Crystal; Case; Theory; Remark; Log10 of the uptake rate on Cu(111) over that on SiO2 (150 °C)
clean (111) surface of copper in comparison with amorphous SiO2 bearing 4.1 OH per square nanometer; initial uptake of dicarbonyl(cyclopentadienyl)cobalt with no inhibitor, precursor supplied at 10 Pa; transition-state theory on r2SCAN+rVV10 (no better than guessing on published processes); "this method missed its lab check on sticking probabilities; first steps on ideal surfaces, not a film's selectivity; one patch of a glass that a learned potential made; the slab has a lower form; this approach missed its lab check on selectivity; uptake on Cu(111) may be too high; uptake on SiO2 may be too low"; 17.8